First-principles data

At the DFT-PBEsol level, ordered SrSe<sub>0.8</sub>Te<sub>0.2</sub> (space group I4/m, no. 87) (remark: doubtful) shows a mean electron mass of 0.37 m_e.

According to DFT-r2SCAN, SrSbO2Cl (space group Cmcm) has a mean electron mass of 0.73 m_e.